- a-InGaZnO₄ model prepared by cooling at 3 K/ps, In atom (neighbours O at 2.07, 2.10, 2.11, 2.16 and 2.17 Å; nearest metal Zn at 3.01 Å; 4.92 Å from the defect) at an O vacancy (charge +1; the missing O was bonded to 2 In and 1 Ga; nearest metals Ga at 1.7 Å, In at 1.9 Å, In at 2.4 Å, Zn at 3.2 Å and Zn at 3.3 Å): HSE06 on r2SCAN geometries (remark: a learned potential made the glass; this form is never the stable one in HSE06) s-channel spin population in the atom's projector augmented-wave sphere 0.002 electrons, p-orbital spin population in the atom's PAW sphere 0.003 electrons, d-projected spin population within the atomic PAW sphere 0.002 electrons